Calculated properties

We ran LAK on r2SCAN geometries on an O atom (bonded to 1 Ga and 2 Zn; 3.27 Å from the defect) at interstitial H (charge +1; as a hydroxyl; nearest metals Zn at 2.5 Å, In at 2.6 Å, Ga at 2.6 Å, Zn at 2.6 Å and Zn at 2.8 Å) in InGaZnO4 in a low-density amorphous state at 4.75 g/cm³ (remark: such values missed their lab check; a learned potential made the glass; includes a lasting rearrangement of the glass) and found that its ¹⁷O C_Q is 4.63 MHz.